Simulation summary

At the optB88-vdW level, NaLi3Cl4 (space group Pm-3m) shows an energy of mixing from NaCl and LiCl in the Fm-3m structure of 28.86 meV/atom.

According to PBE+D3(BJ), ordered Na0.5Li0.5Cl (space group P4/mmm) has an energy of mixing from NaCl and LiCl in the Fm-3m structure of 44.08 meV/atom.